DFT results

[scalar-relativistic r2SCAN] single gas-phase pair of neutral Ta and Pt atoms, sign convention: + for a positive Pt end, state: lowest found: μ(R = 1.6 Å) = -0.21 D, μ(R = 1.8 Å) = -0.79 D, μ(R = 2 Å) = -1.41 D
[optB88-vdW//r2SCAN+rVV10] bare (0001) face of ruthenium, reaction C2H3O2* + H2 → AcOH + H* at a full inhibitor layer of acetic acid (bound by AcOH → C2H3O2* + ½ H2; 7.6 per nm²), cell footprint 1.57 nm² (remark: r2SCAN+rVV10 missed its lab check on layers' densities and losses; includes a rearrangement of the surface): barrier height measured from the adsorbed state = 1.50 eV
[optB88-vdW//r2SCAN+rVV10] bare TiN(100) slab, reaction hexyne → C6H9* + H* (by C-H scission, on the surface's metal atoms; hexyne = 3-hexyne), cell footprint 1.16 nm² (remark: not checked against measurements): ΔE, separated reactants → adsorbed products, annealed surface = -0.69 eV
[r2SCAN+rVV10] fcc Rh(111) / one sheet of h-BN / fcc Rh(111) junction, listed from the bottom up, matched at 13:16:13 surface cells, strained by up to 1.8%, each crystal's close-packed rows turned from the last one's by 14° then 14°, the two leads aligned, taking the sheet's zigzag rows (remark: an idealized interface; a layer is distorted or partly rebuilt): interlayer spacing (between the h-BN and the upper Rh) = 2.64 Å, shortest B-Rh distance (between the h-BN and the upper Rh) = 2.28 Å, shortest N-Rh distance (between the h-BN and the upper Rh) = 2.17 Å
[HSE06] tetragonal rutile tin(IV) oxide, Fe_Sn defect, charge 0, spin 2, about D2h symmetry, nucleus: O with 1 Fe at 1.91 Å and 2 Sn at 2.11 to 2.12 Å, 1.91 Å from the atom with the most spin, mean of 4 alike: principal component of A(¹⁷O) with the smallest absolute value = 0.05 MHz, intermediate-magnitude principal value of the ¹⁷O hyperfine tensor = -6.73 MHz, ¹⁷O principal hyperfine coupling constant (largest in magnitude) = -11.7 MHz, core correction A1c to the ¹⁷O Fermi-contact hyperfine coupling = -0.43 MHz
[PBEsol ΔSCF on r2SCAN+rVV10 geometries] β-Si3N4(0001) surface with 6.0 NH2 and 6.0 NH groups per nm², Cl atom (in CH3AlCl; bonded to Al; accepting 3 H bonds from N) of the adsorbed product of the step N-H* + AlMe2Cl → N-AlMeCl* + CH4, 0.67 nm⁻² coverage (remark: its lab check passed, but had no case like this; the product may have lower forms): Cl 2p3/2 core-level binding energy (CLBE, from the surface's pre-adsorption vacuum level, aligned to one measured peak) = 202.68 eV
[r2SCAN+rVV10//rev-vdW-DF2] reaction CH3CH* → CH3C* + H* on Si-terminated ZrSi2(021) (axes c < a < b) (remark: the same calculation in rev-vdW-DF2 missed its lab check): barrier height from the adsorbed reactant to the transition state = 0.84 eV
[scalar-relativistic LDA] single gas-phase pair of neutral Cs and Ta atoms, pair energy minus the sum of the isolated-atom energies, lowest state found (remark: not checked against measurements): pair potential V(r) at r = 0.4 Å = 8506.9 eV, pair potential V(r) at r = 0.45 Å = 5875.8 eV, pair potential V(r) at r = 0.5 Å = 4197.7 eV, pair potential V(r) at r = 0.6 Å = 2298.9 eV, pair potential V(r) at r = 0.7 Å = 1316.5 eV, pair potential V(r) at r = 0.8 Å = 780.7 eV
[PBEsol] (100) 180° DW in the tetragonal phase of KNbO3, under -3% biaxial strain in the plane normal to the polar axis (remark: not checked against measurements): domain wall formation energy per unit area = 43.8 mJ/m², domain-to-domain polarization change, ΔP = 129.2 μC cm⁻²
[B3LYP-D4/C-PCM] the fourth transition state in the aqueous cleavage of the Si-O bond of Si(OPO(OH)2)(OSiH3)2-OSiH3 (a cluster model of SiO2) by water, 3 further explicit waters, in pure water, associative path; at this point: Si-O breaks: interatomic distance r(Si-O) for the bond to the departing group = 2.268 angstrom, imag. freq. (abs. value) = 83 cm^-1
[RPBE//rev-vdW-DF2] CH2NH/Mo(111) adsorption system (remark: the same calculation in rev-vdW-DF2 missed its lab check on binding energies): free energy of adsorption with harmonic vibrational contributions at 200 °C and 10 Pa = -0.31 eV, free energy of adsorption with harmonic vibrational contributions at 300 °C and 10 Pa = -0.05 eV, free energy of adsorption with harmonic vibrational contributions at 400 °C and 10 Pa = 0.21 eV
[r2SCAN-D4/SMD//B3LYP-D4] aqueous cleavage of the Si-C bond of Si(OH)3-CH2SiH3 (a cluster model of SiC or SiCO) by water (helped by ethylenediamine), with 3 extra explicit water molecules and 1 M etchant, via an associative route other than the lowest route identified (remark: this method missed its lab check): Gibbs free energy barrier at 25 °C (largest rise from the reactants or any preceding minimum) = 124.7 kJ/mol
[r2SCAN+rVV10] InF3(01-12), reaction In(NMe2)3* → In vacancy + In(NMe2)3(g) at a top In atom (originally bonded to 6 F), 1.17 nm² cell (remark: not checked against measurements; a state may be metastable): energy required for desorption of the etch product = 4.79 eV
[HSE06] vacant O site in amorphous InGaZnO4 (270 K/ps quench), 5-site average, local environment of the O site: 1 In, 1 Ga, 2 Zn (remark: a learned potential made the glass; not checked against measurements; the RPA puts such levels lower in energy; some of its traps are shallow in r2SCAN, and may ionise in a larger cell): (+2/0) charge transition level below the conduction band minimum, after any downhill hop in each charge state = -0.19 eV
[RPBE//rev-vdW-DF2] reaction TiCpCl3(g) + 5/2 [AlI3]2(g) + 15/2 H2(g) → Al3Ti(s) + AlCp(g) + AlCl3(g) + 15 HI(g) (remark: this method missed its lab check, putting depositions too far uphill): E_elec(products) − E_elec(reactants) = 15.65 eV, reaction free energy at 200 °C with each gas at 1 bar = 10.76 eV, reaction free energy at 300 °C with each gas at 1 bar = 9.87 eV, reaction free energy at 400 °C with each gas at 1 bar = 9.00 eV
[r2SCAN ΔSCF on r2SCAN+rVV10 geometries] structurally distorted (100)-oriented cubic TaN with a bare surface, surface Ta atom (bonded to 5 N, and to O of the adsorbate; 0.6 Å below the adsorbate-free surface's top heavy atom; one of 2 alike) beside reacted HCOOH (split into CHO2 (on Ta) and H (on N)), 0.65 nm⁻² coverage (remark: its lab check passed, but had no case like this; the thin slab distorts; the surface is metastable, as it has a lower form; the slab is probably too thin, so it may be 0.4 eV off; other products may be lower): Ta 4f7/2 chemical shift referenced to the substrate's own Ta 4f7/2 line = 0.06 eV, initial-state Ta 4f7/2 chemical shift referenced to the substrate signal = -0.08 eV, final-state component of the Ta 4f7/2 CLS (referenced to the substrate line) = 0.14 eV
[optB88-vdW//rev-vdW-DF2] surface reaction CH3C_ads → CH3_ads + C_ads over Ni(111) (remark: the same calculation in rev-vdW-DF2 missed its lab check): barrier height from the adsorbed reactant to the transition state = 1.96 eV
[DD-r2SCAN] diamond cubic elemental silicon, (B_Si + Zn_Si) complex, net spin moment: 1 μB for charge 0, 0 μB for charge -1 (remark: the spin is unsure; such values missed their lab check): vertical emission energy for radiative electron capture at charge state 0 = 0.80 eV, vertical photoionization energy for hole emission from charge state 0 = 0.35 eV
[collision-limit rate theory on CCSD(T)//ωB97X-D3(BJ)] gas-phase reaction between SiH2(CH3)2 and atomic Br yielding SiH(CH3)2 and HBr by abstraction (remark: this method's rates of abstraction were about tenfold off measurements; no saddle was found, and the real rate may be far lower): log10 of the upper-bound bimolecular rate constant in cm³/(molecule·s) at 100 °C (high-pressure limit) = -11.3, log10 of the upper-bound bimolecular rate constant in cm³/(molecule·s) at 200 °C (high-pressure limit) = -10.5, log10 of the upper-bound bimolecular rate constant in cm³/(molecule·s) at 300 °C (high-pressure limit) = -10.0, log10 of the upper-bound bimolecular rate constant in cm³/(molecule·s) at 400 °C (high-pressure limit) = -9.8
[ωB97M-V/SMD//B3LYP-D4] Si nitride Si-N bond cleavage by NH2O⁻ (SiF3-NHSiH3 cluster, aqueous phase), 3 additional explicit H₂O, etchant at 1 mol L⁻¹, associative reaction path (remark: this method missed its lab check; ωB97M-V's Si-N barriers are far below those from measured etch rates): gas-phase electronic energy component of the Gibbs free energy of activation at 25 °C = 56.4 kJ/mol, continuum solvation contribution to the Gibbs energy of activation at 25 °C = -15.2 kJ/mol, zero-point energy contribution to the Gibbs free energy of activation at 25 °C = -4.5 kJ/mol, thermal enthalpy term in the activation free energy at 25 °C = -0.9 kJ/mol, entropy correction (-TΔS) to the Gibbs activation energy at 25 °C = 1.7 kJ/mol
[r2SCAN+rVV10] charge-compensated Er-doped tetragonal HfO2 (P42/nmc) with Er on 6.25% of cation sites and vacancies on 1.56% of O sites, 0% biaxial strain relative to the polar phase's (001) plane, lowest-energy orientation for this phase, one Hf30Er2O63 SQS cell (remark: not checked against measurements; the tetragonal cell is distorted, and is tetragonal only on average): min(apc, bpc, cpc) = 5.032 angstrom, middle pseudocubic lattice parameter = 5.079 angstrom, length of the longest pseudocubic cell edge = 5.244 angstrom
[ωB97M-V//r2SCAN+rVV10] MgCl2(10-14) surface, ligand transfer Cl* + HCOOH → HCOO* + HCl, which hands HCOO to a top Mg atom (originally bonded to 5 Cl), simulation cell with a 1.56 nm² cross-section parallel to the surface (remark: r2SCAN+rVV10 missed its lab check on barriers; a lower path may exist): barrier height measured from the adsorbed state = 0.75 eV, transition-state energy relative to the separated reactants = -0.31 eV, transition-state energy relative to the adsorbed products = 0.08 eV, effective barrier including desorption, defined as the largest rise from any state to a later state = 1.07 eV
[PBE0-D3(BJ)//ωB97X-D3(BJ)] gaseous AlH3(NH3), name: amminetrihydridoaluminium (remark: not checked against measurements): vertical IE = 9.79 eV, adiabatic ionization energy (AIE) = 8.73 eV
[ωB97M-V//ωB97X-D3(BJ)] gaseous Zr(NEt2), name: (diethylamido)zirconium (remark: a ground state's spin is unsure): zirconium 5s content of the orbital vacated by vertical electron removal = 86 %, zirconium 4d content of the orbital vacated by vertical electron removal = 9 %, √⟨r²⟩ of the orbital emptied upon vertical ionization = 2.1 angstrom
[r2SCAN+rVV10] H/Si(001)-(2×1), H-covered everywhere but the reaction site, reaction SiH4(g) → SiH3* + H* (dissociative adsorption) at the two atoms of one dimer (bare Ge and bare Ge), cell cross-section 2.36 nm² parallel to the surface: ΔZPE‡ (transition state minus adsorbed state) = -0.04 eV, ΔZPE of the transition state relative to the separated reactants = 0.00 eV, zero-point vibrational energy (ZPVE) correction to the adsorption energy of the reactant before it reacts = 0.03 eV, ZPE(product) − ZPE(separated reactants) = 0.04 eV
[HSE06 at r2SCAN's lattice] m-zirconium(IV) oxide, (Si_Zr + H_i) complex, charge +1, C1 symmetry, local vibrational mode: the 2nd highest of 6, a bend or wag of H across its bond to O: harmonic frequency ω = 1098 cm^-1
[r2SCAN] non-crystalline In–Ga–Zn oxide with [In]:[Ga]:[Zn] = 2:3:1, metal with the most spin at an O vacancy (charge +1) (remark: not checked against measurements; a learned potential made the glass; this method's Ga and In couplings were 30 to 70% too small in two measured radicals; the isotropic part lacks core polarization; such forms are almost never the stable ones; some sites may ionize in a larger cell): isotropic ¹¹⁵In hyperfine coupling (mean over 9 sites where that is In) = 4418 MHz, ¹¹⁵In contact hyperfine constant (min over sites where that atom is In, N = 9) = 2129 MHz, ¹¹⁵In isotropic hyperfine constant A_iso (highest of the 9 sites at which that atom is In) = 6663 MHz, scatter (1σ) of the isotropic ¹¹⁵In hyperfine coupling (over 9 sites where that is In) = 1731 MHz, isotropic ⁶⁹Ga hyperfine coupling (mean over 16 sites where that is Ga) = 1897 MHz, isotropic ⁶⁹Ga hyperfine coupling (lowest of 16 sites where that is Ga) = 820 MHz
[r2SCAN on HSE06 geometries] α-quartz silicon(IV) oxide, (B_Si + Sn_Si) complex, charge 0, spin 1/2, about C1 symmetry, nucleus: Si with 4 O at 1.60 to 1.65 Å, 3.11 Å from the atom with the most spin (remark: the isotropic part lacks core polarization): ²⁹Si Fermi contact term = 17.2 MHz, A_dip(²⁹Si) (A∥ = A_iso + 2A_dip) = -0.55 MHz
[r2SCAN+rVV10//rev-vdW-DF2] splitting of chemisorbed RuH2(PF3) into adsorbed RuH(PF3) and a hydrogen adatom on Al-terminated RuAl(100) (remark: the same calculation in rev-vdW-DF2 missed its lab check): barrier height from the adsorbed reactant to the transition state = 0.98 eV
[harmonic transition-state theory on RPBE//rev-vdW-DF2] decomposition of chemisorbed or physisorbed CH3C(CH3)NCH to surface-bound CH3C(CH3)NC and H on Ni/Si-terminated NiSi(111): log10 of the rate constant of the forward reaction in s⁻¹ at 200 °C = -3.3, log10 of the rate constant of the forward reaction in s⁻¹ at 300 °C = -0.6, log10 of the rate constant of the forward reaction in s⁻¹ at 400 °C = 1.4, log10 of the reverse rate constant in s⁻¹ at 300 °C, per site at unit coverages = 1.2
[PBEsol on rescaled r2SCAN geometries] RhAl [Pm-3m], free-standing 1.16 nm diameter [100] nanowire, 24 atoms per repeat, as Al12Rh12 (remark: this method missed its lab check on elements' work functions): Φ = 4.43 eV
[r2SCAN] amorphous In-Zn oxide (In:Zn = 2:1), H atom (neighbours Zn at 1.80 Å (which has 4 O), In at 2.29 Å (5 O), In at 2.41 Å (4 O); nearest O at 2.33 and 2.47 Å) with the most spin in its sphere at an O vacancy holding two H (charge +1; as two H on metals; the missing O was bonded to 3 In and 1 Zn; nearest metals In at 2.2 Å, In at 2.2 Å, In at 2.5 Å, Zn at 2.6 Å and In at 3.3 Å) (remark: a learned potential made the glass; the structure isn't a minimum in HSE06; this form is never the stable one in HSE06): spin-up minus spin-down s-electron count in the atomic PAW sphere = 0.206 electrons